First-principles data

- Cu3Au-type HfRh3, substitutional Ti impurity at the Hf site (Ti_Hf), 1 in 8: r²SCAN unit-cell parameter a 3.903 Å, mean dopant-site bond length (CN = 12) 2.725 Å, atomic volume change ΔΩ/Ω_0 -0.801 %
- WHfO4 in Pmn2_1: GGA-PBE unit-cell parameter a 3.035 Å, b-axis length 9.820 Å, c 4.910 Å, density ρ 9.675 g cm⁻³, mean NN distance 2.021 Å, smallest interatomic separation 1.961 Å
- MoTaS4 in P-6m2: rev-vdW-DF2 unit-cell parameter a 3.246 Å, c 12.24 Å
- TlAlPAs in P3m1: GGA-PBE unit-cell parameter a 4.159 Å, c 13.76 Å
- TiSi2O6 in C222, substitutional F impurity at the O site (F_O) (next to 2 Si), 16.7% F: DFT-LDA unit-cell parameter a 4.321 Å, b-axis length 9.873 Å, c 6.296 Å, mean dopant-site bond length (CN = 2) 1.743 Å, atomic volume change ΔΩ/Ω_0 -2.833 %
- Hf4WC5 in R-3m, substitutional Zr impurity at the Hf site (Zr_Hf) (site 1 of 2), 1 in 12: GGA-PBEsol unit-cell parameter a 3.218 Å, c 39.43 Å, mean dopant-site bond length (CN = 6) 2.311 Å, atomic volume change ΔΩ/Ω_0 0.350 %
- PbZnSeTe in R3m: PBE+D3(BJ) unit-cell parameter a 4.257 Å, c 23.87 Å, density ρ 6.374 g cm⁻³, mean NN distance 2.692 Å, mean layer spacing 7.955 Å
- chalcopyrite cadmium germanium arsenide, substitutional B impurity at the Ge site (B_Ge), 1 in 8: r²SCAN unit-cell parameter a 5.946 Å, c 11.06 Å, mean dopant-site bond length (CN = 4) 2.122 Å, atomic volume change ΔΩ/Ω_0 -3.189 %
- Ag3Cu3Sn2 in Pmm2, substitutional In impurity at the Sn site (In_Sn) (site 2 of 2), 12.5% In: GGA-PBEsol unit-cell parameter a 4.485 Å, b-axis length 5.805 Å, c 4.947 Å, mean dopant-site bond length (CN = 12) 2.870 Å, atomic volume change ΔΩ/Ω_0 -0.199 %
- YB6 in Pm-3m: r²SCAN unit-cell parameter a 4.089 Å [expt.: a = 4.08 Å (CaB6 type)]
- ordered In0.4Ga0.6N in R3m, substitutional O impurity at the N site (O_N) (site 2 of 5), 20% O: GGA-PBEsol unit-cell parameter a 3.288 Å, c 42.05 Å, mean dopant-site bond length (CN = 4) 2.150 Å, atomic volume change ΔΩ/Ω_0 1.073 %
- ordered Zr0.25Ti0.75Si in Cmc2_1, substitutional As impurity at the Si site (As_Si) (site 3 of 3), 1 in 16: GGA-PBE unit-cell parameter a 7.407 Å, b-axis length 10.20 Å, c 6.676 Å, mean dopant-site bond length (CN = 9) 2.643 Å, atomic volume change ΔΩ/Ω_0 0.400 %
- MnSbSe2I in C2/m, substitutional Sn impurity at the Sb site (Sn_Sb), 25% Sn: r²SCAN unit-cell parameter a 13.48 Å, b-axis length 4.034 Å, c 10.19 Å, mean dopant-site bond length (CN = 5) 2.961 Å, atomic volume change ΔΩ/Ω_0 -0.819 %
- MgCuO2 in P2_1/m, substitutional N impurity at the O site (N_O) (site 4 of 4), 12.5% N: r²SCAN unit-cell parameter a 7.493 Å, b-axis length 2.872 Å, c 7.485 Å, mean dopant-site bond length (CN = 6) 2.125 Å, atomic volume change ΔΩ/Ω_0 1.021 %
- ordered Sn0.5Ge0.5 in P3m1: r²SCAN unit-cell parameter a 4.325 Å, c 14.27 Å
- ordered Hf0.75Ti0.25C in P-1, substitutional Zr impurity at the Hf site (Zr_Hf) (site 2 of 2), 1 in 12: GGA-PBEsol unit-cell parameter a 3.214 Å, b-axis length 5.557 Å, c 5.561 Å, mean dopant-site bond length (CN = 6) 2.302 Å, atomic volume change ΔΩ/Ω_0 0.267 %
- Ga5Al2Sb7 in Imm2, substitutional In impurity at the Ga site (In_Ga) (site 1 of 3), 1 in 10: r²SCAN unit-cell parameter a 4.372 Å, b-axis length 30.57 Å, c 6.164 Å, mean dopant-site bond length (CN = 4) 2.802 Å, atomic volume change ΔΩ/Ω_0 1.418 %
- yttrium niobate in P2/c: GGA-PBEsol unit-cell parameter a 5.091 Å, b-axis length 5.396 Å, c 5.284 Å, density ρ 5.657 g cm⁻³, mean NN distance 1.967 Å, angle between the a and c axes of the conventional cell 96.13 ° [expt.: YNbO4 (β-fergusonite, C2/c): density = 5.57 g/cm³ (calculated from cell)]
- WTiC2 in R-3m: GGA-PBE unit-cell parameter a 3.069 Å, c 15.12 Å
- ThNi2Ge2 in I4/mmm, substitutional Pb impurity at the Ge site (Pb_Ge), under +0.75% of biaxial strain in the (001) plane (on the ordered crystal's own axes), 1 in 10: GGA-PBEsol unit-cell parameter a 4.165 Å, c 9.684 Å, mean dopant-site bond length (CN = 5) 2.655 Å, atomic volume change ΔΩ/Ω_0 1.695 %
- InGa3TeSe3 in P3m1: PBE+D3(BJ) unit-cell parameter a 3.908 Å, c 16.29 Å
- theta-CuGa2, substitutional Fe impurity at the Cu site (Fe_Cu), 1 in 8: DFT-LDA unit-cell parameter a 2.767 Å, c 5.695 Å, mean dopant-site bond length (CN = 12) 2.573 Å, atomic volume change ΔΩ/Ω_0 -1.034 %
- antimony trisulfide in R-3m, substitutional Pb impurity at the Sb site (Pb_Sb), under -0.5% of biaxial strain in the (0001) plane, 12.5% Pb: PBE+D3(BJ) unit-cell parameter a 3.863 Å, c 27.16 Å, mean dopant-site bond length (CN = 6) 2.881 Å, atomic volume change ΔΩ/Ω_0 -0.604 %
- Ag2LiCl2Br in P3m1: GGA-PBEsol unit-cell parameter a 3.846 Å, c 9.402 Å, density ρ 5.148 g cm⁻³, mean NN distance 2.679 Å, smallest interatomic separation 2.590 Å